Q: What does r²SCAN give for Si$_4$TaW (Cmmm, no. 65)?
A: The density of states within about 0.2 eV of the Fermi level is 0.221 states/eV per atom.

Q: What does GGA-PBE give for a two-dimensional (2D) nanosheet of Br$_3$I$_5$Mg$_4$ (+1.5% biaxial strain in its plane)?
A: The calculated band gap is 3.76 eV.

Task: estimate the PET-OMat-S (machine-learned potential) result for a two-dimensional (2D) nanosheet of S$_4$TaW (+1.2% biaxial strain in its plane).
Answer: energy relative to the unstrained cell 4.468 meV/atom and mean in-plane stress, positive in tension 1.896 N/m

Q: What does HSE give for a sheet of CrOCl?
A: The ionization energy is 7.58 eV.

Q: What does HSE give for S$_7$SeSn$_4$ (R3m, no. 160)?
A: The calculated band gap is 1.72 eV.

Q: What does MACE-MPA-0 (machine-learned potential) give for AsNbPTa (Pmm2, no. 25) (+1.5% biaxial strain in the (001) plane)?
A: The volume is 16.8 Å³/atom.

Q: What does GLLB-SC give for HfO$_8$SiTiZr (P2, no. 3) (+2% biaxial strain in the (100) plane, other dimensions held)?
A: The calculated band gap is 4.78 eV.

Q: What does Stillinger-Weber (force field) give for Cd$_2$S$_5$Se$_3$Zn$_6$ (P3m1, no. 156) (+0.5% biaxial strain in the (11-20) plane)?
A: The energy relative to the unstrained cell is 0.460 meV/atom and the mean in-plane stress, positive in tension is 0.662 GPa.

Task: estimate the HSE06@PBE result for Al$_2$SSe (P$\bar{6}$m2, no. 187) (+4.5% biaxial strain in the (0001) plane, other dimensions held).
Answer: calculated band gap 1.90 eV

Q: What does GGA-PBEsol give for AlCuTe$_2$ (P3m1, no. 156) (-2% biaxial strain in the (0001) plane)?
A: The volume is 26.3 Å³/atom.

Q: What does LDA give for CsGaOSe (Pmm2, no. 25)?
A: The density of states within about 0.2 eV of the Fermi level is 0.250 states/eV per atom and the mean Fermi velocity is 3.476 10⁵ m/s.

Task: estimate the PBE+U result for NaVSe2O8 (C2/m).
Answer: energy of formation -1.62 eV/atom